ZnInGaO4 (zinc indium gallium oxide) (#160), Mn atom occupying a Zn lattice site, modeled as ordered, net defect charge +1 e, N↑ − N↓ = 4 / GGA-PBEsol (remark: its small supercell probably lowers the symmetry) / on-site force constant of Mn (softest direction): 12.3 eV/Å² / on-site force constant of Mn (intermediate direction): 12.5 eV/Å² / on-site force constant of Mn (stiffest direction): 21.6 eV/Å²